DFT results

Compound & Case & Method & Remark & Segregation energy relative to a substitutional site in bulk CoSi (negative = favorable segregation) [eV] \\
\hline
substitutional C on Si sites at the CoSi(001)/TiN(111) interface (B20 CoSi, N-terminated TiN) & substitutional solute on the Si sublattice at 0.3 Å from the interfacial plane, 1.15 nm² per solute, 6:15 supercell matching, rotation 0°, in-plane strain in TiN of 1.5% and -2.4% & DFT-r2SCAN & not checked against measurements; an idealized interface, with no sites tried inside the TiN; may not be fully relaxed; the host has moments that may be an artifact; the interface was relaxed in a higher electronic state; the solute relaxes over 1 Å off that site & -1.56 \\